Calculated properties

Formula, System, Method, Remark, Result
Ir-site Cl at the [1-10] symmetric tilt Σ3 (112) grain boundary in CsCl-type IrAl, "most stable site, one solute atom per 0.88 nm²", r²SCAN, -, solute-to-nearest-Al distance for the Cl solute 2.29 Å; solute-to-nearest-Ir distance for the Cl solute 2.30 Å; QTAIM charge of the Cl solute -0.95 e; atomic volume of the Cl solute (Voronoi) 14.8 Å³
reaction Pt(CH2CHCH2)2(g) + SiH4(g) → PtSi(s) + 2 CH3CHCH2(g) + H2(g), -, r2SCAN+rVV10//rev-vdW-DF2, "this method missed its lab check, putting depositions too far uphill", "E_elec(products) − E_elec(reactants) -3.58 eV; Gibbs reaction energy at 200 °C, all gases at 1 bar each -4.24 eV; Gibbs reaction energy at 300 °C, all gases at 1 bar each -4.40 eV; Gibbs reaction energy at 400 °C, all gases at 1 bar each -4.56 eV"